Calculated properties

OH-terminated α-cristobalite SiO2(101) with 4.9 single Si-OH groups per nm², gain peak (mostly the antisymmetric C-H stretch of CH2 bonded to two C; the higher in wavenumber of 2 such) in the infrared difference spectrum (after less before, reacting groups only, field normal to the surface, 20 cm-1 line width) of the step O-H* + Ir(MeCp)(chd) → O-Ir(chd)* + MeCpH (chd = 1,3-cyclohexadiene), lateral cell size 1.6 nm² / r2SCAN+rVV10 (remark: not checked against measurements; the product may have lower forms) / IR intensity gain per cell, expressed as a single line of equal peak height: 2.8 km/mol
otherwise H-covered Ge(110), gain peak (mostly the scissor of BH2 bonded to Ge) in the infrared difference spectrum (after less before, reacting groups only, field normal to the surface, 20 cm-1 line width) of the step BH3(g) → BH2* + H* (at two bonded surface atoms (bare Ge and bare Ge)), 1.4 nm² cell / r2SCAN+rVV10 (remark: not checked against measurements; the product may have lower forms) / IR intensity gain per cell, expressed as a single line of equal peak height: 13 km/mol
silicon (001) (clean, 2x1 reconstruction), gain peak (mostly the antisymmetric deformation of CH3 bonded to Si) in the infrared difference spectrum (after less before, reacting groups only, field normal to the surface, 20 cm-1 line width) of the step SiH3CH3(g) → SiH2CH3* + H* (at the two atoms of one dimer (bare Si and bare Si)), lateral cell size 2.4 nm² / r2SCAN+rVV10 (remark: not checked against measurements; the product may have lower forms) / IR intensity gain per cell, expressed as a single line of equal peak height: 3.0 km/mol
hydroxylated (0001) surface of α-Al2O3 at a bridging OH coverage of 15.3 nm⁻², gain peak (mostly the symmetric C-H stretch of CH2 bonded to two C) in the infrared difference spectrum (after less before, reacting groups only, field normal to the surface, 20 cm-1 line width) of the step Ru(chd)(CO)3 → Ru(chd)(CO)2* + CO (chd = 1,3-cyclohexadiene), lateral cell size 1.4 nm² / r2SCAN+rVV10 (remark: not checked against measurements; the product may have lower forms) / IR intensity gain per cell, expressed as a single line of equal peak height: 50 km/mol
bare Ir(111), gain peak (mostly the symmetric C-H stretch of CH3 bonded to N) in the infrared difference spectrum (after less before, reacting groups only, field normal to the surface, 20 cm-1 line width) of the step Hf(NMe2)4 → Hf(NMe2)3* + NMe2*, 1.0 nm² cell / r2SCAN+rVV10 (remark: not checked against measurements; the product may have lower forms) / IR intensity gain per cell, expressed as a single line of equal peak height: 55 km/mol
β-Si3N4(0001) with 6.0 NH2/nm² and 6.0 NH/nm², gain peak (mostly the bend of NH bonded to two Si) in the infrared difference spectrum (after less before, reacting groups only, field normal to the surface, 20 cm-1 line width) of the step N-H* + HfI4 → N-HfI3* + HI, lateral cell size 1.5 nm² / r2SCAN+rVV10 (remark: not checked against measurements; the product may have lower forms) / IR intensity gain per cell, expressed as a single line of equal peak height: 21 km/mol
adsorbate-free Ru(0001), gain peak (mostly the umbrella of CH3 bonded to N) in the infrared difference spectrum (after less before, reacting groups only, field normal to the surface, 20 cm-1 line width) of the step Ti(NMe2)4 → Ti(NMe2)3* + NMe2*, lateral cell size 1.0 nm² / r2SCAN+rVV10 (remark: not checked against measurements; the product may have lower forms) / IR intensity gain per cell, expressed as a single line of equal peak height: 2.5 km/mol
adsorbate-free W(110), gain peak (mostly the C-H stretch of CH3 bonded to Si and W) in the infrared difference spectrum (after less before, reacting groups only, field normal to the surface, 20 cm-1 line width) of the step SiMe3(NMe2) → SiMe3* + NMe2*, lateral cell size 1.1 nm² / r2SCAN+rVV10 (remark: not checked against measurements; the product may have lower forms) / IR intensity gain per cell, expressed as a single line of equal peak height: 12 km/mol
4H-SiC(0001) with 1 ML of H atop the surface Si atoms, gain peak (mostly the rock of CH3 bonded to N; the highest in wavenumber of 3 such) in the infrared difference spectrum (after less before, reacting groups only, field normal to the surface, 20 cm-1 line width) of the step Si-H* + Hf(NMe2)4 → Si-Hf(NMe2)3* + HNMe2, lateral cell size 1.0 nm² / r2SCAN+rVV10 (remark: not checked against measurements; the product may have lower forms) / IR intensity gain per cell, expressed as a single line of equal peak height: 5.7 km/mol
amorphous InGaZnO4 surface model (OH coverage = 6.9 nm⁻²), gain peak (mostly the O-H stretch of hydrogen-bonded OH bonded to Ga and In) in the infrared difference spectrum (after less before, reacting groups only, field normal to the surface, 20 cm-1 line width) of the step O-AlCl2* + H2O → O-AlCl(OH)* + HCl (earlier: AlCl3 monomer binds at O-H and loses Cl as HCl), lateral cell size 1.2 nm² / r2SCAN+rVV10 (remark: not checked against measurements; one small patch, and a learned potential made the glass; noisy force constants; the product may have lower forms) / IR intensity gain per cell, expressed as a single line of equal peak height: 14 km/mol